Task: estimate the r2SCAN+U result for orthorhombic cobalt metavanadate in Amm2.
Answer: electron effective mass along a 2.4 mₑ, electron effective mass along the b axis 2.6 mₑ and electron effective mass along [001] 12 mₑ

Q: What does r2SCAN give for monoclinic CaBi2O5 in P21/c?
A: The electron effective mass along the b axis is 1.4 mₑ, the conduction-band effective mass at 6° from the c axis is 2.4 mₑ and the mn* at 6° to the bc-plane normal is 11 mₑ.

Q: What does r2SCAN+U+rVV10 give for V2Br3Cl3 in P1?
A: The effective electron mass along a direction 17° from [010] is 40 mₑ.

Q: What does r2SCAN+rVV10 give for triclinic C16H12ClFO3S in P-1?
A: The electron m* at 12° relative to [10−1] is 9.3 mₑ, the me* at 9° from the (010) plane normal is 12 mₑ and the electron m* at 4° relative to [101] is 27 mₑ.

Q: What does r2SCAN+U+rVV10 give for Rb2TlTiI6 in P-1?
A: The electron m* at 7° relative to [01−1] is 6.0 mₑ, the electron m* at 16° relative to [101] is 13 mₑ and the electron m* at 20° relative to [1−1−1] is 37 mₑ.

Q: What does r2SCAN give for monoclinic lutetium tantalate in P21/c?
A: The conduction-band effective mass normal to the (001) plane is 0.92 mₑ, the electron effective mass along the b axis is 3.6 mₑ and the electron effective mass along a is 5.0 mₑ.

Q: What does r2SCAN+rVV10 give for LiUI4 in C2/m?
A: The electron effective mass along the b axis is 0.51 mₑ, the effective electron mass at 10° to the a direction is 1.1 mₑ and the electron m* at 10° relative to the a–b plane normal is 8.7 mₑ.

Task: estimate the r2SCAN+rVV10 result for monoclinic K2Y2USe6 in C2/m.
Answer: electron effective mass along a 12 mₑ and electron effective mass along the b axis 16 mₑ